{"compound": "Sc3Tl2NaF12", "space_group": "R-3m", "method": "r2SCAN meta-GGA", "Vzz at the Na nucleus [×10²¹ V/m²]": 1.31, "asymmetry parameter η of the Na EFG tensor": 0.00, "magnitude of the Na quadrupole coupling constant [MHz]": 3.30, "highest Na NQR frequency [MHz]": 1.65, "Vzz at the Tl nucleus [×10²¹ V/m²]": -0.65, "asymmetry parameter η of the Tl EFG tensor": 0.00}
{"compound": "ScFe3Si2", "space_group": "P6/mmm", "method": "r2SCAN meta-GGA", "Vzz at the Sc nucleus [×10²¹ V/m²]": 0.53, "asymmetry parameter η of the Sc EFG tensor": 0.00, "magnitude of the Sc quadrupole coupling constant [MHz]": 2.82, "highest Sc NQR frequency [MHz]": 0.604, "Vzz at the Fe nucleus [×10²¹ V/m²]": -3.15, "asymmetry parameter η of the Fe EFG tensor": 0.41}